Simulation summary

We ran SevenNet-0 (machine-learned potential) on tetragonal Sc-Pt-Ag compound ScPtAg2 (P4/mmm, #123) and found that its softest optical mode frequency at q = 0 (negative if unstable) is 71.64 cm^-1. We ran DFT-PBEsol on UFe2Si2 (I4/mmm) (+2.25% biaxial strain in the (001) plane) and found that its softest optical mode frequency at q = 0 (negative if unstable) is 98.70 cm^-1.